Calculated properties

Compound, Space group, System, Theory, Remark, Result
single Ag adatom on monolayer h-BN under 3% of biaxial tension, -, -, r2SCAN+rVV10, -, distance to the nearest N atom (at its lowest site) 2.65 Å; height above the clean surface's outermost atom (at its lowest site) 2.64 Å; Bader charge (at its lowest site) -0.01 e; magnitude of its Hirshfeld spin moment (at its lowest site) 0.84 μB
ZB InP, -, "oxygen–phosphorus complex (OP–PIn), charge state +1", r2SCAN, -, Bader charge of P (one atom 1.7 Å from the defect's centre) 0.06 e; Bader charge of In (mean over 3 atoms 2.9 Å from the defect's centre) 1.02 e; Bader charge of P (mean over 3 atoms 3.3 Å from the defect's centre) -0.59 e; Bader charge of In (mean over 5 atoms 4.3 Å from the defect's centre) 0.82 e; Bader charge of P (mean over 3 atoms 5.0 Å from the defect's centre) -0.82 e
cubic BAs, F-43m, "boron-site chromium (CrB), N↑ − N↓ equivalent to 3 μB at q = 0 and 4 μB at q = -1", r2SCAN, -, mass-weighted displacement ΔQ between the charge states (0/-1) 2.33 amu^½ Å; largest displacement of an atom between the charge states (0/-1) 0.17 Å
TiBr4 adsorbed on Al-terminated γ-TiAl(110) precovered with 6.6 C2H5 per nm², -, cell cross-section 1.37 nm^2, rev-vdW-DF2, this method missed its lab check on clean surfaces; the surface itself rearranges; the program warned about an electronic state; may include a further rebuilding of the surface; it binds differently on the clean surface, change in adsorption energy from the clean surface (positive if weaker) 1.80 eV
beta-Si3N4, -, "germanium–magnesium complex (GeSi–MgSi), charge -1, spin 1/2, about Cs symmetry, nucleus: Mg with 4 N at 1.92 to 2.00 Å, part of the defect, 2.0 Å from the atom with the most spin", r2SCAN on HSE06 geometries, the isotropic part lacks core polarization, isotropic ²⁵Mg hyperfine coupling a 2.81 MHz; axial ²⁵Mg hyperfine coupling b (A∥ = a + 2b) -0.14 MHz
clean m-HfO2(-111), -, "N atom (bonded to 2 C and Zr, and to Hf of the surface; one of 2 alike) of intact adsorbed Zr(NMe2)4, 0.76 nm⁻² coverage", HSE06 ΔSCF on r2SCAN+rVV10 geometries, "its lab check passed, but had no case like this", "core-level N 1s binding energy (from the vacuum level of the adsorbate-free surface, calibrated to one measured line) 402.89 eV"
amorphous InGaZnO_x (In/Ga/Zn molar ratio 1/1/4), -, "Zn atom (bonded to 4 O; 3.74 Å from the defect) at an O vacancy with one H 3.4 Å away (charge -1; as H on metal; the missing O was bonded to 1 Ga and 2 Zn; the metals nearest to the vacant site are Zn at 1.6 Å, Zn at 1.7 Å, Zn at 2.1 Å, Zn at 2.2 Å and Zn at 3.3 Å)", r2SCAN, "such values missed their lab check; a learned potential made the glass; it may ionize in a larger cell; metals trap two of the electrons, and in HSE06 such forms are almost never as stable as charge +1; includes a lasting rearrangement of the glass", quadrupole coupling C_Q of ⁶⁷Zn -22.2 MHz; field-gradient asymmetry η 0.86
amorphous In-Ga-Zn oxide (In:Ga:Zn = 1:3:6), -, "Zn atom (bonded to 4 O; 3.49 Å from the defect) at interstitial H (charge -1; as H on metal; nearest metals Zn at 1.6 Å, Zn at 1.8 Å, Ga at 2.5 Å, Zn at 3.1 Å and In at 3.2 Å)", HSE06 on r2SCAN geometries, such values missed their lab check; a learned potential made the glass; usually not the lowest form at this charge, quadrupole coupling C_Q of ⁶⁷Zn -14.8 MHz
amorphous InGaZnO_x (In/Ga/Zn molar ratio 1/4/1), -, "O atom (neighbours Ga at 1.87 Å (which has 4 O), Zn at 2.02 Å (4 O), Ga at 2.15 Å (5 O), Zn at 2.20 Å (4 O)), quenched structure 4, no defects, broadening of 1 eV, energy axis shifted so the ZnO peak matches experiment", r2SCAN with a full core hole, such values missed their lab check; a learned potential made the glass, onset of the O K-edge absorption (where the cross-section reaches 0.25 Mb) 532.20 eV; centroid of the O K-edge absorption (over 528 to 548 eV) 538.47 eV; peak energy of the O K-edge absorption (1st of 3 peaks) 534.3 eV; peak energy of the O K-edge absorption (2nd of 3 peaks) 539.7 eV; peak energy of the O K-edge absorption (3rd of 3 peaks) 544.6 eV
HfSiO4, I41/amd, "vanadium (V, which isn't a vacancy) on Hf's site, net spin 2 μB at charge -1 and 3 μB at charge -2", r2SCAN + one-dimensional multiphonon theory with HSE06 coupling, "from an extrapolated curve; the repulsion is overstated; such values missed their lab check badly, and real capture can be far faster", direct multiphonon capture cross-section at 300 K (electron capture at charge -1) 1.8e-20 cm²
near-interfacial B_Si defect with H incorporated in Si3N4-on-Si(001), -, "Si side of interface 1, d = 9.3 Å", TASK, one site in one model; shallow levels aren't counted, stable charge across the gap of Si 0.00 e
gaseous GeH3(SiH3), -, name: (silyl)germane, binary-encounter-Bethe (BEB) theory on G0W0 levels//ωB97X-D3(BJ), this method missed its lab check, peak total electron-impact ionization cross section 9.70 Å²
SiO2/4H-SiC structure (polar faces) after nitridation, -, N atom (bonded to 3 Si at 1.80 to 1.81 Å; 3.2 Å from the defect's centre; 1.0 Å into the 4H-SiC from the interface at the C face (000-1) of 4H-SiC) at interstitial H (charge -1; 0.2 Å into the amorphous SiO2 from the interface at the C face (000-1) of 4H-SiC) in a stack, HSE06 ΔSCF, atoms' shifts narrowly missed their lab check; one small model of the interface; atoms move off their sites, "core-level N 1s binding energy (from the valence band maximum of 4H-SiC, calibrated to one measured line) 395.83 eV"
bare GaAs(110), -, "etch step *AsH + HBr(g) → Br (on 1 Ga) + *AsH-H (HBr splitting its H-Br bond; once the site has reacted with 1 HBr), 1.35 nm² cell", r2SCAN+rVV10, -, "change in the cell's outward dipole (after the step, with any gaseous product gone, from the surface before the step) -0.13 e Å"
wurtzite GaN, P63mc, "S on N's site next to a vacancy of N, in its lowest form at each charge", HSE06, not checked against measurements, "change in formation energy at a hydrostatic volume change of -1.5% (charge +1, Fermi level at the valence band top) 203 meV; change in formation energy at a hydrostatic volume change of +1.5% (charge +1, Fermi level at the valence band top) -210 meV; change in formation energy at -2% biaxial strain in the (001) plane (charge +1, Fermi level at the valence band top) 377 meV; change in formation energy at +2% biaxial strain in the (001) plane (charge +1, Fermi level at the valence band top) -337 meV; change in formation energy at -1% strain under uniaxial stress along [100] in the most favourable orientation (charge +1, Fermi level at the valence band top) 56 meV; change in formation energy at +1% strain under uniaxial stress along [100] in the most favourable orientation (charge +1, Fermi level at the valence band top) -86 meV"
the reaction SiH2Cl2* → SiH2Cl* + Cl* on Si-terminated TaSi2(10-12) precovered with 6.5 I per nm², -, 1.53 nm² cell, optB88-vdW//rev-vdW-DF2, "the same calculation in rev-vdW-DF2 missed its lab check on clean surfaces' barriers; the surface itself rearranges; an adsorbed state may be short-lived; it may split as it lands; the layer rearranges into a higher form than its reference, and a lower one may exist; the search may have missed a lower arrangement of the layer", activation barrier from the adsorbed reactant 2.09 eV